substitutional Gd on the Hf site with a paired O vacancy at the 180° domain boundary on the (010) plane in polar Pca2₁ Hf₀.₅Zr₀.₅O₂, with the tetragonal pattern reversed and the polar layers in register, which is locally Pbca, cations ordered in planes that alternate along c, charge +1, defect at (0, 0, 0) and (0.25, -0.25, -0.25) of the non-polar parent's cell, 3-fold O site, one defect per 53 Å² of wall, wall moving with oxygen crossing the cation plane by HSE06 on r2SCAN+rVV10 geometries (remark: not checked against measurements) => barrier for the same area of wall without the defect 0.849 eV
a proton bound to O at the 180° domain wall on (010) in polar orthorhombic (Pca21) HfO2, with the tetragonal pattern reversed and the polar layers in register, which is locally Pbca, charge +1, defect at (0.25, 0.75, 0.25) of the non-polar parent's cell, 3-fold O site, one defect per 53 Å² of wall, wall moving with oxygen crossing the cation plane by PBEsol on r2SCAN+rVV10 geometries (remark: not checked against measurements) => barrier for the same area of wall without the defect 0.806 eV
K dopant on the Pb sublattice at the (100)-plane 180° domain wall in tetragonal PbTiO₃, with a and b clamped to SrTiO3, charge -1, defect at (0, 0, 0) of the non-polar parent's cell, one defect per 65 Å² of wall, wall moving held flat by LDA on r2SCAN+rVV10 geometries (remark: not checked against measurements; may not be converged with the cell's length) => barrier for the same area of wall without the defect 0.360 eV
N in place of O at the 180° domain wall on (100) in polar orthorhombic (Pca21) Hf0.5Zr0.5O2, with the tetragonal pattern reversed and the polar layers in register, cations ordered in planes that alternate along c, charge -1, defect at (0.25, 0.25, 0.25) of the non-polar parent's cell, 4-fold O site, one defect per 51 Å² of wall, wall moving with oxygen crossing the cation plane by r2SCAN on r2SCAN+rVV10 geometries (remark: not checked against measurements) => barrier for the same area of wall without the defect 0.105 eV
La_Hf at the 180° domain wall on (010) in polar orthorhombic Hf₀.₅Zr₀.₅O₂ (space group Pca2_1), with the tetragonal pattern kept and the polar layers in register, cations ordered in planes that alternate along c, at +1% biaxial strain across the polar axis, charge -1, defect at (0, 0, 0) of the non-polar parent's cell, one defect per 53 Å² of wall, wall moving with oxygen staying in its cation tetrahedron by HSE06 on r2SCAN+rVV10 geometries (remark: not checked against measurements) => barrier for the same area of wall without the defect 0.206 eV
substitutional Al on the Hf site with a paired O vacancy at the 180° domain boundary on the (100) plane in polar Pca2₁ Hf₀.₅Zr₀.₅O₂, with the tetragonal pattern reversed and the polar layers in register, cations ordered in planes that alternate along c, charge +1, defect at (0, 0, 0) and (-0.25, -0.25, -0.25) of the non-polar parent's cell, 3-fold O site, one defect per 51 Å² of wall, wall moving with oxygen crossing the cation plane by r2SCAN on r2SCAN+rVV10 geometries (remark: not checked against measurements) => barrier for the same area of wall without the defect 0.105 eV
a vacancy of O at the head-to-tail 90° domain wall on (011) in polar orthorhombic (Pca21) HfO2, a twin that exchanges b and c, by the operation (a,c,b), charge +2, defect at (0.25, 0.75, 0.75) of the non-polar parent's cell, 3-fold O site, one defect per 74 Å² of wall, wall moving with oxygen staying in its cation tetrahedron by PBEsol on r2SCAN+rVV10 geometries (remark: not checked against measurements) => barrier for the same area of wall without the defect 0.079 eV
Mg_Zr at the 180° domain wall on (010) in polar orthorhombic ZrO₂ (space group Pca2_1), with the tetragonal pattern reversed and the polar layers in register, which is locally Pbca, charge -2, defect at (0, 0, 0) of the non-polar parent's cell, one defect per 54 Å² of wall, wall moving with oxygen crossing the cation plane by HSE06 on r2SCAN+rVV10 geometries (remark: not checked against measurements) => barrier for the same area of wall without the defect 0.768 eV